First-principles data

crystal, functional, remark, result
isolated Ti adatom on Ta(110) under 1.5% biaxial compressive strain, PBEsol, not checked against measurements; functionals disagree on its spin, minimum activation energy for surface diffusion by hopping 0.253 eV
single Rh atom adsorbed on Zr(0001), PBEsol, "the same calculation in r2SCAN+rVV10 missed its lab check on barriers; the adatom is metastable, as it's lower once it enters or rearranges the surface", minimum activation energy for surface diffusion by hopping 0.423 eV
isolated Mn adatom on Cu(111) under 3% biaxial tensile strain, r²SCAN+rVV10, not checked against measurements, minimum activation energy for surface diffusion by hopping 0.030 eV
isolated Co adatom on clean β-Si3N4(0001), PBEsol, "the same calculation in r2SCAN+rVV10 missed its lab check on barriers; the adatom is metastable, as it's lower once it enters or rearranges the surface; the surface is metastable, as it has a lower form", minimum activation energy for surface diffusion by hopping 1.710 eV
isolated Pt adatom on Ir(111) under 3% biaxial tensile strain, RPBE, not checked against measurements, minimum activation energy for surface diffusion by hopping 0.282 eV
a single Ti adatom on Al(111) under 3% of biaxial compression, RPBE, not checked against measurements; functionals disagree on its spin, minimum activation energy for surface diffusion by hopping 0.141 eV
a single Cr adatom on monolayer WSe2, rev-vdW-DF2, the same calculation in r2SCAN+rVV10 missed its lab check on barriers; a closer site of lower spin may have been missed, minimum activation energy for surface diffusion by hopping 0.148 eV
Ni₁ on 1.5% biaxially strained (tensile) monolayer WS2, r²SCAN+rVV10, this method missed its lab check on barriers, minimum activation energy for surface diffusion by hopping 0.934 eV
isolated Al adatom on Ag(111) under 3% biaxial compressive strain, r²SCAN+rVV10, not checked against measurements, "minimum activation energy for surface diffusion by hopping 0.057 eV; adatom–surface atom exchange barrier, E_ex 0.638 eV"
single Os atom adsorbed on Hf(0001), PBEsol, the same calculation in r2SCAN+rVV10 missed its lab check on barriers, minimum activation energy for surface diffusion by hopping 0.384 eV
isolated V atom adsorbed on the basal plane of single-layer 1T-HfS2, PBEsol, the same calculation in r2SCAN+rVV10 missed its lab check on barriers, minimum activation energy for surface diffusion by hopping 1.136 eV
a single Zn adatom on bare MgO(100), r²SCAN+rVV10, this method missed its lab check on barriers, minimum activation energy for surface diffusion by hopping 0.061 eV
"a single Pd adatom on TiN(111), with a full layer of O in the places of the next N", rev-vdW-DF2, the same calculation in r2SCAN+rVV10 missed its lab check on barriers; an idealized termination, minimum activation energy for surface diffusion by hopping 0.137 eV
a single In adatom on Ni(111), r²SCAN+rVV10, this method missed its lab check on barriers, minimum activation energy for surface diffusion by hopping 0.048 eV
single W atom adsorbed on Pd(100), r²SCAN+rVV10, "this method missed its lab check on barriers; the adatom is metastable, as it's lower once it enters or rearranges the surface; the slab's magnetism may be an artefact", "minimum activation energy for surface diffusion by hopping 2.191 eV; adatom–surface atom exchange barrier, E_ex 0.000 eV"
single Mo adatom on the W_0.75Sb_0.25 top layer of W(110), r²SCAN+rVV10, "not checked against measurements; the adatom is metastable, as it's lower once it enters or rearranges the surface; it may sink or react before it hops; a lower route may have been missed; the added element's arrangement is assumed", minimum activation energy for surface diffusion by hopping 1.108 eV
isolated Cr atom on 2×1-reconstructed Si(100) with each dimer atom capped by one H, PBEsol, "the same calculation in r2SCAN+rVV10 missed its lab check on barriers; the adatom is metastable, as it's lower once it enters or rearranges the surface; it lies within the top layers, so is no ordinary adatom; assumes that the spin changes freely along the path", minimum activation energy for surface diffusion by hopping 0.797 eV
isolated Au adatom on Mo(110) under 3% biaxial compressive strain, RPBE, not checked against measurements, minimum activation energy for surface diffusion by hopping 0.170 eV
"lone V ad-atom directly on AlN(10-10), with no layer in between", rev-vdW-DF2, the same calculation in r2SCAN+rVV10 missed its lab check on barriers; assumes that the spin changes freely along the path, minimum activation energy for surface diffusion by hopping 0.698 eV; hopping barrier in the direction with the second-lowest diffusion barrier 2.099 eV
single Mg atom adsorbed on Zn(0001), RPBE, the same calculation in r2SCAN+rVV10 missed its lab check on barriers, minimum activation energy for surface diffusion by hopping 0.007 eV
single Cl atom adsorbed on Ru(10-10), PBEsol, the same calculation in r2SCAN+rVV10 missed its lab check on barriers, minimum activation energy for surface diffusion by hopping 0.411 eV
"lone Hf ad-atom directly on RuAl(110), with no layer in between", r²SCAN+rVV10, this method missed its lab check on barriers; the slab's magnetism may be an artefact, minimum activation energy for surface diffusion by hopping 1.395 eV
single Mg atom adsorbed on Au(111), RPBE, the same calculation in r2SCAN+rVV10 missed its lab check on barriers, "minimum activation energy for surface diffusion by hopping 0.036 eV; adatom–surface atom exchange barrier, E_ex 0.304 eV"
"lone Si adatom on the H-terminated diamond(111) surface, one H per top-layer C atom", r²SCAN+rVV10, this method missed its lab check on barriers, minimum activation energy for surface diffusion by hopping 0.096 eV